Relaxed structures from a DFT study of In at the Σ7 (321)[-111] symmetric tilt grain boundary in fcc Cu

They can include metastable forms and reference structures, such as a clean host or a free molecule. Learned potentials proposed many of the starting structures, and made any amorphous part.

A periodic cell (Cu199In), relaxed in r2SCAN with the first 32 atoms held:
200
Lattice="8.2576 -3.8621 0 8.2576 7.7243 0 0 0 24.3917" pbc="T T T"
Cu 5.228 -0.902 0.662
Cu 3.164 2.96 0.662
Cu 9.357 2.96 0.662
Cu 7.293 6.822 0.662
Cu 3.298 0.558 1.048
Cu 9.491 0.558 1.048
Cu 7.427 4.42 1.048
Cu 13.62 4.42 1.048
Cu 9.492 -2.159 1.667
Cu 7.427 1.703 1.667
Cu 13.621 1.704 1.667
Cu 11.556 5.566 1.667
Cu 7.43 -0.774 1.836
Cu 5.365 3.088 1.836
Cu 11.559 3.088 1.836
Cu 9.494 6.95 1.836
Cu 4.968 -0.919 22.712
Cu 11.162 -0.919 22.712
Cu 9.097 2.943 22.712
Cu 15.29 2.943 22.712
Cu 6.919 -2.384 23.582
Cu 4.854 1.478 23.582
Cu 11.048 1.478 23.582
Cu 8.983 5.34 23.582
Cu 0.879 0.191 23.867
Cu 7.073 0.191 23.867
Cu 5.008 4.053 23.867
Cu 11.202 4.053 23.867
Cu 2.865 -1.233 23.986
Cu 9.059 -1.233 23.986
Cu 6.994 2.629 23.986
Cu 13.188 2.629 23.986
Cu 7.42 -3.18 2.49
Cu 5.358 0.682 2.492
Cu 11.552 0.681 2.491
Cu 9.485 4.541 2.488
Cu 5.371 -1.783 3.002
Cu 3.31 2.08 3.005
Cu 9.503 2.074 3.002
Cu 7.434 5.939 2.999
Cu 3.269 -0.416 3.411
Cu 9.464 -0.417 3.416
Cu 7.396 3.443 3.409
Cu 13.588 3.441 3.409
Cu 1.214 0.917 3.937
Cu 7.409 0.916 3.941
Cu 5.34 4.769 3.942
Cu 11.532 4.765 3.938
Cu 7.413 -1.536 4.37
Cu 5.35 2.321 4.379
Cu 11.541 2.314 4.377
Cu 9.476 6.182 4.357
Cu 11.521 -0.153 4.885
Cu 5.325 -0.148 4.877
Cu 9.453 3.699 4.871
Cu 15.643 3.711 4.869
Cu 3.267 1.22 5.365
Cu 9.462 1.216 5.37
Cu 7.39 5.079 5.353
Cu 13.584 5.076 5.352
Cu 3.252 -1.277 5.798
Cu 9.451 -1.266 5.819
Cu 7.386 2.602 5.813
Cu 13.575 2.586 5.807
Cu 1.192 0.097 6.272
Cu 7.386 0.114 6.291
Cu 11.514 3.945 6.3
Cu 5.32 3.959 6.312
Cu 7.371 -2.366 6.777
Cu 5.308 1.495 6.805
Cu 11.496 1.479 6.815
Cu 9.435 5.327 6.754
Cu 5.297 -0.979 7.224
Cu 7.369 6.752 7.23
Cu 3.243 2.886 7.257
Cu 9.437 2.877 7.254
Cu 3.247 0.357 7.742
Cu 13.565 4.235 7.732
Cu 9.43 0.366 7.778
Cu 7.365 4.253 7.752
Cu 9.414 -2.158 8.184
Cu 7.354 1.769 8.191
Cu 13.55 1.754 8.187
Cu 11.481 5.586 8.171
Cu 7.313 -0.701 8.643
Cu 9.446 6.939 8.592
Cu 5.301 3.136 8.721
Cu 11.491 3.114 8.713
Cu 7.323 -3.144 9.224
Cu 5.255 0.688 9.248
Cu 9.372 4.558 9.224
Cu 11.444 0.692 9.287
Cu 5.28 -1.773 9.539
Cu 3.261 2.063 9.546
Cu 9.417 2.119 9.591
Cu 7.381 6.005 9.573
Cu 7.342 3.371 10.144
Cu 13.546 3.37 10.113
Cu 3.221 -0.577 10.156
In 9.247 -0.803 10.472
Cu 1.095 0.507 10.546
Cu 7.278 0.946 10.543
Cu 11.39 4.746 10.519
Cu 5.272 4.791 10.519
Cu 5.426 2.424 11.549
Cu 11.673 2.446 11.534
Cu 5.228 -0.125 11.699
Cu 3.202 1.266 11.718
Cu 9.383 3.736 11.702
Cu 15.515 3.726 11.746
Cu 7.361 5.139 11.732
Cu 13.46 5.125 11.706
Cu 11.533 -0.121 11.757
Cu 9.495 1.348 11.795
Cu 9.515 6.239 11.962
Cu 7.266 -1.466 12.244
Cu 9.266 -2.902 12.89
Cu 7.207 0.966 12.901
Cu 5.165 4.802 12.891
Cu 11.337 4.758 12.904
Cu 3.073 -0.491 13.292
Cu 9.261 -0.448 13.344
Cu 7.156 3.358 13.263
Cu 13.352 3.356 13.285
Cu 5.117 -1.722 13.858
Cu 3.038 2.15 13.868
Cu 9.203 2.167 13.926
Cu 7.161 6.005 13.874
Cu 5.079 0.765 14.121
Cu 11.276 0.786 14.129
Cu 9.197 4.622 14.122
Cu 7.141 -3.131 14.181
Cu 7.153 -0.67 14.734
Cu 5.082 3.189 14.709
Cu 11.273 3.188 14.742
Cu 9.223 7.044 14.695
Cu 9.189 -2.063 15.24
Cu 7.113 1.804 15.244
Cu 13.319 1.8 15.234
Cu 11.259 5.66 15.227
Cu 3.009 0.429 15.651
Cu 9.2 0.437 15.687
Cu 7.138 4.282 15.652
Cu 13.327 4.288 15.662
Cu 5.058 -0.914 16.159
Cu 11.251 -0.908 16.16
Cu 15.385 2.944 16.169
Cu 9.187 2.958 16.195
Cu 7.109 -2.318 16.622
Cu 5.042 1.545 16.604
Cu 11.243 1.547 16.617
Cu 9.179 5.409 16.602
Cu 0.922 0.15 17.099
Cu 7.11 0.153 17.116
Cu 5.05 4.015 17.105
Cu 11.244 4.021 17.118
Cu 2.975 -1.217 17.589
Cu 9.167 -1.22 17.599
Cu 7.101 2.642 17.601
Cu 13.298 2.643 17.596
Cu 2.97 1.267 18.031
Cu 9.163 1.268 18.049
Cu 7.102 5.126 18.031
Cu 13.293 5.131 18.038
Cu 5.023 -0.1 18.531
Cu 11.218 -0.101 18.532
Cu 9.153 3.766 18.542
Cu 15.348 3.759 18.533
Cu 7.09 -1.495 19.025
Cu 5.025 2.367 19.016
Cu 11.219 2.369 19.022
Cu 9.155 6.23 19.015
Cu 9.143 -2.895 19.475
Cu 7.076 0.968 19.483
Cu 13.273 0.968 19.476
Cu 11.209 4.835 19.48
Cu 2.941 -0.383 19.967
Cu 9.134 -0.384 19.972
Cu 7.069 3.479 19.971
Cu 13.264 3.48 19.969
Cu 5.008 -1.758 20.395
Cu 2.944 2.103 20.392
Cu 9.136 2.104 20.399
Cu 7.073 5.965 20.393
Cu 7.053 -3.13 20.924
Cu 4.988 0.733 20.924
Cu 11.183 0.732 20.923
Cu 9.117 4.597 20.927
Cu 7.07 -0.697 21.465
Cu 5.005 3.165 21.46
Cu 11.2 3.166 21.462
Cu 9.135 7.028 21.461
Cu 9.1 -2.09 21.798
Cu 7.034 1.773 21.8
Cu 13.229 1.773 21.798
Cu 11.165 5.636 21.799
Cu 2.914 0.504 22.336
Cu 9.107 0.505 22.337
Cu 7.041 4.367 22.337
Cu 13.236 4.367 22.337

A periodic cell (Cu199In), relaxed in r2SCAN with the first 32 atoms held:
200
Lattice="8.2576 -3.8621 0 8.2576 7.7243 0 0 0 24.3917" pbc="T T T"
Cu 5.228 -0.902 0.662
Cu 3.164 2.96 0.662
Cu 9.357 2.96 0.662
Cu 7.293 6.822 0.662
Cu 3.298 0.558 1.048
Cu 9.491 0.558 1.048
Cu 7.427 4.42 1.048
Cu 13.62 4.42 1.048
Cu 9.492 -2.159 1.667
Cu 7.427 1.703 1.667
Cu 13.621 1.704 1.667
Cu 11.556 5.566 1.667
Cu 7.43 -0.774 1.836
Cu 5.365 3.088 1.836
Cu 11.559 3.088 1.836
Cu 9.494 6.95 1.836
Cu 4.968 -0.919 22.712
Cu 11.162 -0.919 22.712
Cu 9.097 2.943 22.712
Cu 15.29 2.943 22.712
Cu 6.919 -2.384 23.582
Cu 4.854 1.478 23.582
Cu 11.048 1.478 23.582
Cu 8.983 5.34 23.582
Cu 0.879 0.191 23.867
Cu 7.073 0.191 23.867
Cu 5.008 4.053 23.867
Cu 11.202 4.053 23.867
Cu 2.865 -1.233 23.986
Cu 9.059 -1.233 23.986
Cu 6.994 2.629 23.986
Cu 13.188 2.629 23.986
Cu 7.429 -3.179 2.489
Cu 5.365 0.684 2.489
Cu 11.558 0.684 2.492
Cu 9.494 4.546 2.489
Cu 5.383 -1.781 2.999
Cu 3.318 2.084 3
Cu 9.513 2.081 3.003
Cu 7.448 5.944 2.998
Cu 3.284 -0.412 3.406
Cu 9.479 -0.412 3.411
Cu 13.605 3.448 3.407
Cu 7.414 3.45 3.403
Cu 1.232 0.919 3.94
Cu 7.427 0.917 3.938
Cu 5.362 4.777 3.939
Cu 11.555 4.777 3.938
Cu 7.436 -1.533 4.365
Cu 5.371 2.33 4.365
Cu 11.564 2.327 4.372
Cu 9.5 6.192 4.364
Cu 5.352 -0.144 4.872
Cu 11.547 -0.142 4.881
Cu 9.485 3.72 4.874
Cu 15.674 3.715 4.87
Cu 3.294 1.232 5.352
Cu 9.49 1.23 5.365
Cu 7.426 5.092 5.351
Cu 13.617 5.089 5.351
Cu 3.29 -1.258 5.794
Cu 9.485 -1.254 5.805
Cu 7.422 2.611 5.787
Cu 13.611 2.602 5.798
Cu 1.228 0.108 6.294
Cu 7.422 0.107 6.293
Cu 5.359 3.971 6.301
Cu 11.553 3.97 6.3
Cu 7.417 -2.368 6.77
Cu 5.347 1.504 6.774
Cu 11.543 1.504 6.798
Cu 9.482 5.367 6.78
Cu 5.351 -0.97 7.237
Cu 9.49 2.907 7.247
Cu 7.415 6.758 7.239
Cu 3.289 2.901 7.252
Cu 3.287 0.39 7.72
Cu 7.425 4.262 7.729
Cu 13.612 4.253 7.727
Cu 9.485 0.392 7.752
Cu 7.414 1.781 8.128
Cu 9.479 -2.102 8.169
Cu 13.605 1.766 8.17
Cu 11.539 5.627 8.164
Cu 7.422 -0.752 8.66
Cu 5.359 3.14 8.69
Cu 11.557 3.146 8.703
Cu 9.473 7 8.679
Cu 7.383 -3.172 9.212
Cu 5.325 0.685 9.2
Cu 11.527 0.705 9.249
Cu 9.463 4.577 9.237
Cu 5.354 -1.774 9.578
Cu 3.301 2.086 9.576
Cu 9.511 2.114 9.576
Cu 7.429 5.959 9.576
Cu 3.239 -0.486 10.079
Cu 9.491 -0.515 10.126
Cu 7.422 3.375 10.095
Cu 13.607 3.367 10.101
Cu 7.448 0.917 10.376
Cu 1.175 0.906 10.498
Cu 5.348 4.796 10.505
Cu 11.531 4.801 10.508
Cu 5.4 2.378 11.223
Cu 7.489 -1.511 11.279
Cu 11.693 2.415 11.413
Cu 9.594 6.253 11.413
Cu 5.145 -0.246 11.627
Cu 11.53 -0.189 11.672
Cu 9.447 3.687 11.667
Cu 15.615 3.666 11.664
Cu 3.235 1.245 11.775
Cu 9.583 1.242 11.766
Cu 7.448 5.099 11.762
Cu 13.626 5.068 11.78
In 7.101 0.907 12.824
Cu 0.963 0.844 12.859
Cu 11.322 4.74 12.864
Cu 5.117 4.76 12.857
Cu 9.188 -0.625 13.187
Cu 2.926 -0.575 13.256
Cu 13.273 3.297 13.27
Cu 7.094 3.435 13.361
Cu 5.005 -1.73 13.877
Cu 2.939 2.122 13.891
Cu 9.183 2.205 13.867
Cu 7.079 6.009 13.869
Cu 11.194 0.754 14.043
Cu 7.058 -3.112 14.064
Cu 9.161 4.663 14.064
Cu 4.909 0.702 14.199
Cu 4.995 3.167 14.72
Cu 11.22 3.178 14.725
Cu 9.125 7.038 14.733
Cu 7.063 -0.735 14.802
Cu 9.101 -2.094 15.212
Cu 13.243 1.764 15.215
Cu 11.18 5.639 15.227
Cu 7.044 1.805 15.288
Cu 9.143 0.41 15.599
Cu 13.278 4.267 15.64
Cu 2.915 0.399 15.67
Cu 7.079 4.295 15.678
Cu 4.984 -0.944 16.193
Cu 11.184 -0.927 16.159
Cu 9.132 2.95 16.163
Cu 15.318 2.934 16.165
Cu 7.048 -2.355 16.627
Cu 4.972 1.526 16.628
Cu 11.177 1.523 16.582
Cu 9.123 5.397 16.609
Cu 0.86 0.14 17.118
Cu 7.056 0.141 17.13
Cu 4.994 3.999 17.108
Cu 11.195 4.002 17.107
Cu 2.92 -1.235 17.602
Cu 9.113 -1.229 17.571
Cu 7.052 2.638 17.611
Cu 13.246 2.624 17.578
Cu 2.916 1.256 18.041
Cu 9.118 1.255 18.011
Cu 7.055 5.121 18.043
Cu 13.244 5.107 18.041
Cu 4.977 -0.114 18.546
Cu 11.174 -0.111 18.522
Cu 15.301 3.743 18.539
Cu 9.114 3.754 18.531
Cu 7.05 -1.508 19.021
Cu 4.984 2.358 19.026
Cu 11.18 2.354 19.006
Cu 9.116 6.22 19.025
Cu 9.104 -2.898 19.478
Cu 7.044 0.962 19.485
Cu 13.238 0.961 19.475
Cu 11.172 4.82 19.48
Cu 2.908 -0.391 19.975
Cu 9.105 -0.39 19.955
Cu 7.041 3.473 19.975
Cu 13.23 3.465 19.966
Cu 4.979 -1.77 20.398
Cu 2.915 2.098 20.396
Cu 9.111 2.095 20.386
Cu 7.044 5.957 20.4
Cu 7.03 -3.136 20.925
Cu 4.966 0.728 20.929
Cu 11.161 0.725 20.916
Cu 9.096 4.588 20.925
Cu 7.057 -0.702 21.457
Cu 4.992 3.161 21.46
Cu 11.183 3.158 21.455
Cu 9.12 7.024 21.461
Cu 9.084 -2.092 21.799
Cu 7.021 1.767 21.804
Cu 13.211 1.766 21.801
Cu 11.147 5.628 21.803
Cu 2.903 0.503 22.341
Cu 9.099 0.501 22.331
Cu 7.033 4.365 22.341
Cu 13.225 4.362 22.337

A periodic cell (Cu199In), relaxed in r2SCAN with the first 32 atoms held:
200
Lattice="8.2576 -3.8621 0 8.2576 7.7243 0 0 0 24.3917" pbc="T T T"
Cu 5.228 -0.902 0.662
Cu 3.164 2.96 0.662
Cu 9.357 2.96 0.662
Cu 7.293 6.822 0.662
Cu 3.298 0.558 1.048
Cu 9.491 0.558 1.048
Cu 7.427 4.42 1.048
Cu 13.62 4.42 1.048
Cu 9.492 -2.159 1.667
Cu 7.427 1.703 1.667
Cu 13.621 1.704 1.667
Cu 11.556 5.566 1.667
Cu 7.43 -0.774 1.836
Cu 5.365 3.088 1.836
Cu 11.559 3.088 1.836
Cu 9.494 6.95 1.836
Cu 4.968 -0.919 22.712
Cu 11.162 -0.919 22.712
Cu 9.097 2.943 22.712
Cu 15.29 2.943 22.712
Cu 6.919 -2.384 23.582
Cu 4.854 1.478 23.582
Cu 11.048 1.478 23.582
Cu 8.983 5.34 23.582
Cu 0.879 0.191 23.867
Cu 7.073 0.191 23.867
Cu 5.008 4.053 23.867
Cu 11.202 4.053 23.867
Cu 2.865 -1.233 23.986
Cu 9.059 -1.233 23.986
Cu 6.994 2.629 23.986
Cu 13.188 2.629 23.986
Cu 7.433 -3.181 2.491
Cu 5.369 0.685 2.489
Cu 11.565 0.683 2.494
Cu 9.498 4.546 2.485
Cu 5.39 -1.78 2.998
Cu 3.326 2.084 3.002
Cu 9.521 2.082 2.997
Cu 7.454 5.941 3.001
Cu 3.295 -0.412 3.405
Cu 9.49 -0.414 3.405
Cu 7.424 3.449 3.406
Cu 13.617 3.446 3.409
Cu 1.245 0.913 3.936
Cu 7.439 0.916 3.934
Cu 5.377 4.778 3.944
Cu 11.569 4.776 3.934
Cu 7.451 -1.535 4.361
Cu 5.386 2.33 4.368
Cu 11.581 2.327 4.372
Cu 9.515 6.189 4.361
Cu 5.371 -0.142 4.871
Cu 11.568 -0.143 4.885
Cu 9.502 3.721 4.863
Cu 15.693 3.711 4.877
Cu 9.511 1.228 5.343
Cu 13.64 5.089 5.347
Cu 3.315 1.231 5.354
Cu 7.446 5.087 5.36
Cu 3.316 -1.258 5.788
Cu 9.509 -1.261 5.79
Cu 7.441 2.604 5.793
Cu 13.637 2.601 5.805
Cu 1.254 0.1 6.29
Cu 7.446 0.108 6.285
Cu 5.385 3.969 6.31
Cu 11.582 3.973 6.294
Cu 7.446 -2.366 6.769
Cu 5.375 1.506 6.78
Cu 11.574 1.505 6.796
Cu 9.511 5.367 6.774
Cu 5.386 -0.967 7.236
Cu 9.515 2.904 7.21
Cu 3.322 2.898 7.257
Cu 7.451 6.752 7.257
Cu 3.323 0.388 7.718
Cu 9.517 0.385 7.705
Cu 7.455 4.245 7.744
Cu 13.654 4.259 7.721
Cu 9.514 -2.116 8.145
Cu 7.431 1.758 8.158
Cu 13.645 1.758 8.178
Cu 11.585 5.634 8.155
Cu 7.451 -0.735 8.66
Cu 5.393 3.131 8.714
Cu 11.598 3.148 8.693
Cu 9.527 7 8.688
Cu 7.451 -3.159 9.22
Cu 5.351 0.685 9.205
Cu 11.569 0.702 9.245
Cu 9.511 4.573 9.194
Cu 9.508 2.109 9.488
Cu 5.415 -1.768 9.586
Cu 3.338 2.072 9.584
Cu 7.491 5.947 9.598
Cu 9.502 -0.542 10.037
Cu 3.316 -0.488 10.091
Cu 7.459 3.36 10.126
Cu 13.689 3.388 10.062
Cu 1.248 0.92 10.505
Cu 7.386 0.875 10.486
Cu 5.413 4.785 10.519
Cu 11.583 4.822 10.489
Cu 5.511 2.331 11.342
Cu 7.544 -1.501 11.363
Cu 11.843 2.484 11.365
Cu 9.624 6.288 11.376
Cu 11.67 -0.255 11.644
Cu 9.505 3.797 11.592
Cu 5.306 -0.229 11.664
Cu 15.653 3.669 11.661
Cu 3.338 1.2 11.794
In 9.611 1.254 11.839
Cu 7.482 5.101 11.808
Cu 13.657 5.061 11.785
Cu 0.98 0.865 12.856
Cu 7.096 0.88 12.888
Cu 13.365 0.949 12.882
Cu 11.322 4.762 12.859
Cu 6.999 3.3 13.243
Cu 2.902 -0.573 13.269
Cu 13.251 3.34 13.322
Cu 8.983 -0.643 13.353
Cu 4.976 -1.711 13.868
Cu 2.874 2.144 13.864
Cu 7.043 6.034 13.878
Cu 7.052 -3.064 14.037
Cu 9.02 2.189 14.018
Cu 9.1 4.649 14.012
Cu 11.146 0.74 14.111
Cu 4.927 0.762 14.055
Cu 4.941 3.177 14.696
Cu 11.146 3.179 14.72
Cu 9.095 7.037 14.721
Cu 6.985 -0.677 14.771
Cu 6.957 1.778 15.244
Cu 13.201 1.779 15.23
Cu 11.135 5.633 15.217
Cu 9.063 -2.11 15.257
Cu 2.902 0.407 15.634
Cu 7.046 4.267 15.608
Cu 13.236 4.284 15.644
Cu 9.078 0.4 15.677
Cu 4.941 -0.922 16.169
Cu 11.143 -0.927 16.158
Cu 15.282 2.946 16.157
Cu 9.086 2.955 16.23
Cu 7.008 -2.333 16.614
Cu 4.929 1.529 16.601
Cu 11.136 1.53 16.598
Cu 9.079 5.394 16.591
Cu 0.832 0.132 17.116
Cu 7.014 0.144 17.131
Cu 4.963 3.999 17.092
Cu 11.163 4.009 17.109
Cu 2.888 -1.233 17.585
Cu 9.081 -1.235 17.6
Cu 7.013 2.634 17.593
Cu 13.215 2.632 17.582
Cu 2.888 1.252 18.028
Cu 9.084 1.252 18.049
Cu 7.025 5.115 18.014
Cu 13.217 5.119 18.034
Cu 4.948 -0.11 18.534
Cu 11.149 -0.112 18.523
Cu 15.275 3.748 18.529
Cu 9.085 3.761 18.55
Cu 7.025 -1.505 19.025
Cu 4.959 2.358 19.012
Cu 11.156 2.359 19.011
Cu 9.09 6.218 19.016
Cu 9.084 -2.903 19.481
Cu 7.018 0.963 19.486
Cu 13.216 0.962 19.466
Cu 11.153 4.826 19.478
Cu 2.889 -0.391 19.966
Cu 9.085 -0.392 19.972
Cu 7.019 3.473 19.966
Cu 13.213 3.471 19.964
Cu 4.962 -1.766 20.396
Cu 2.898 2.096 20.391
Cu 9.092 2.097 20.4
Cu 7.027 5.956 20.389
Cu 7.016 -3.137 20.923
Cu 4.95 0.728 20.924
Cu 11.148 0.727 20.918
Cu 9.082 4.592 20.929
Cu 7.047 -0.702 21.459
Cu 4.981 3.162 21.452
Cu 11.176 3.161 21.453
Cu 9.11 7.023 21.456
Cu 9.074 -2.097 21.803
Cu 7.008 1.767 21.804
Cu 13.203 1.766 21.798
Cu 11.139 5.629 21.802
Cu 2.898 0.502 22.338
Cu 9.092 0.502 22.339
Cu 7.026 4.364 22.338
Cu 13.22 4.363 22.337

A slab (Cu199In), relaxed in r2SCAN with the first 32 atoms held:
200
Lattice="8.2576 -3.8621 0 8.2576 7.7243 0 0 0 36.37" pbc="T T F"
Cu 4.974 -0.899 16.291
Cu 11.168 -0.899 16.291
Cu 9.103 2.963 16.291
Cu 15.297 2.963 16.291
Cu 6.921 -2.365 17.173
Cu 4.856 1.497 17.173
Cu 11.05 1.497 17.173
Cu 8.985 5.359 17.173
Cu 0.884 0.216 17.443
Cu 7.078 0.216 17.443
Cu 5.014 4.078 17.443
Cu 11.207 4.078 17.443
Cu 2.869 -1.207 17.562
Cu 9.063 -1.207 17.562
Cu 6.998 2.655 17.562
Cu 13.192 2.655 17.562
Cu 5.237 -0.889 18.631
Cu 11.431 -0.889 18.631
Cu 9.366 2.973 18.631
Cu 15.559 2.973 18.631
Cu 3.312 0.571 19.028
Cu 9.506 0.571 19.028
Cu 7.441 4.433 19.028
Cu 13.635 4.433 19.028
Cu 9.502 -2.153 19.629
Cu 7.438 1.709 19.629
Cu 13.631 1.709 19.629
Cu 11.566 5.571 19.629
Cu 7.442 -0.772 19.793
Cu 5.377 3.09 19.793
Cu 11.571 3.09 19.793
Cu 9.506 6.952 19.793
Cu 9.112 -2.841 6.51
Cu 7.048 1.021 6.508
Cu 13.241 1.021 6.509
Cu 11.177 4.883 6.509
Cu 2.886 -0.374 6.902
Cu 9.079 -0.374 6.902
Cu 7.015 3.488 6.901
Cu 13.208 3.488 6.902
Cu 4.951 -1.745 7.311
Cu 2.887 2.117 7.311
Cu 9.08 2.117 7.312
Cu 7.016 5.979 7.311
Cu 7.004 -3.139 7.756
Cu 4.939 0.724 7.756
Cu 11.133 0.724 7.756
Cu 9.068 4.586 7.756
Cu 6.99 -0.69 8.223
Cu 4.926 3.172 8.224
Cu 11.119 3.172 8.223
Cu 9.055 7.034 8.224
Cu 9.061 -2.031 8.765
Cu 6.996 1.831 8.764
Cu 13.19 1.831 8.764
Cu 11.125 5.693 8.764
Cu 2.886 0.46 9.228
Cu 9.079 0.46 9.228
Cu 7.015 4.322 9.228
Cu 13.208 4.322 9.228
Cu 4.956 -0.919 9.697
Cu 11.149 -0.919 9.697
Cu 9.085 2.943 9.698
Cu 15.278 2.943 9.698
Cu 7.017 -2.302 10.174
Cu 4.952 1.56 10.174
Cu 11.146 1.56 10.174
Cu 9.081 5.422 10.174
Cu 0.828 0.166 10.645
Cu 7.021 0.166 10.643
Cu 4.957 4.029 10.644
Cu 11.15 4.028 10.644
Cu 2.896 -1.209 11.131
Cu 9.089 -1.209 11.131
Cu 7.024 2.653 11.131
Cu 13.218 2.653 11.131
Cu 2.896 1.278 11.599
Cu 9.089 1.278 11.599
Cu 7.024 5.14 11.599
Cu 13.218 5.14 11.599
Cu 4.959 -0.094 12.081
Cu 11.152 -0.094 12.082
Cu 9.088 3.768 12.082
Cu 15.281 3.769 12.081
Cu 7.031 -1.478 12.573
Cu 4.967 2.384 12.574
Cu 11.16 2.384 12.575
Cu 9.096 6.247 12.575
Cu 9.09 -2.877 13.035
Cu 7.026 0.985 13.034
Cu 13.219 0.986 13.035
Cu 11.154 4.848 13.034
Cu 2.896 -0.373 13.524
Cu 9.089 -0.373 13.524
Cu 7.024 3.49 13.524
Cu 13.218 3.49 13.524
Cu 4.97 -1.743 13.964
Cu 2.906 2.119 13.964
Cu 9.099 2.119 13.964
Cu 7.035 5.982 13.963
Cu 7.026 -3.117 14.481
Cu 4.961 0.744 14.482
Cu 11.155 0.745 14.482
Cu 9.09 4.607 14.482
Cu 7.052 -0.683 15.02
Cu 4.987 3.179 15.021
Cu 11.181 3.179 15.021
Cu 9.117 7.041 15.022
Cu 9.081 -2.076 15.371
Cu 7.016 1.785 15.371
Cu 13.21 1.786 15.371
Cu 11.146 5.647 15.371
Cu 2.907 0.519 15.898
Cu 9.1 0.519 15.898
Cu 7.036 4.381 15.897
Cu 13.23 4.381 15.898
Cu 7.445 -3.175 20.476
Cu 5.381 0.687 20.478
Cu 11.574 0.687 20.475
Cu 9.509 4.55 20.472
Cu 5.398 -1.774 20.98
Cu 3.334 2.089 20.979
Cu 9.527 2.088 20.981
Cu 7.462 5.951 20.979
Cu 3.298 -0.412 21.388
Cu 9.492 -0.411 21.39
Cu 13.621 3.45 21.388
Cu 7.427 3.45 21.389
Cu 1.25 0.926 21.916
Cu 7.444 0.927 21.917
Cu 5.378 4.788 21.917
Cu 11.572 4.787 21.919
Cu 7.452 -1.521 22.347
Cu 5.388 2.342 22.348
Cu 11.581 2.34 22.348
Cu 9.517 6.201 22.345
Cu 5.371 -0.14 22.867
Cu 11.564 -0.139 22.865
Cu 9.499 3.725 22.858
Cu 15.691 3.722 22.864
Cu 3.313 1.235 23.334
Cu 9.509 1.233 23.338
Cu 7.444 5.097 23.334
Cu 13.635 5.094 23.334
Cu 3.308 -1.25 23.79
Cu 9.502 -1.249 23.793
Cu 7.437 2.613 23.795
Cu 13.63 2.612 23.792
Cu 1.244 0.119 24.281
Cu 7.441 0.125 24.288
Cu 5.375 3.987 24.29
Cu 11.568 3.983 24.294
Cu 7.437 -2.351 24.759
Cu 5.374 1.514 24.76
Cu 11.569 1.513 24.766
Cu 9.505 5.373 24.763
Cu 5.37 -0.978 25.243
Cu 3.31 2.889 25.247
Cu 9.502 2.89 25.233
Cu 7.435 6.748 25.245
Cu 3.303 0.396 25.717
Cu 9.501 0.398 25.728
Cu 7.437 4.259 25.722
Cu 13.627 4.256 25.724
Cu 9.496 -2.083 26.179
Cu 7.431 1.788 26.194
Cu 13.624 1.785 26.193
Cu 11.56 5.648 26.191
Cu 7.434 -0.695 26.669
Cu 5.371 3.172 26.679
Cu 11.56 3.168 26.689
Cu 9.5 7.031 26.674
Cu 7.433 -3.168 27.139
Cu 5.352 0.688 27.13
Cu 9.496 4.551 27.144
Cu 11.553 0.696 27.152
Cu 5.348 -1.802 27.607
Cu 3.28 2.059 27.605
Cu 9.476 2.062 27.609
Cu 7.413 5.92 27.608
Cu 3.273 -0.457 28.14
Cu 9.472 -0.461 28.132
Cu 7.408 3.406 28.146
Cu 13.607 3.407 28.14
Cu 7.391 0.944 28.589
Cu 1.223 0.959 28.607
Cu 5.359 4.818 28.614
Cu 11.55 4.823 28.614
Cu 7.431 -1.51 29.069
Cu 5.37 2.338 29.059
Cu 11.57 2.354 29.072
Cu 9.494 6.226 29.063
Cu 5.35 -0.15 29.469
Cu 11.592 -0.16 29.473
Cu 15.685 3.723 29.467
Cu 9.496 3.76 29.475
Cu 3.326 1.248 29.864
Cu 7.46 5.123 29.869
Cu 13.654 5.108 29.865
In 9.426 1.192 30.292
